DFT results

Ba$_{4}$Zn$_{4}$SiGePb$_{2}$ (space group Imm2) | SevenNet-l3i5 (machine-learned potential) | polycrystalline shear wave velocity 1.583 km/s | Debye temperature from elastic constants 167.4 K
Ti8Pb3Ge (space group Imm2) | MACE-MPA-0 (machine-learned potential) | polycrystalline shear wave velocity 2.424 km/s | Debye temperature from elastic constants 307.3 K
Al$_{3}$P$_{2}$As (space group I$\bar{4}$m2) | DFT (LDA) | polycrystalline shear wave velocity 4.025 km/s | Debye temperature from elastic constants 485.0 K
Ba$_{2}$PtZn (space group Amm2) | DFT-HSE06 | polycrystalline shear wave velocity 1.234 km/s | Debye temperature from elastic constants 124.6 K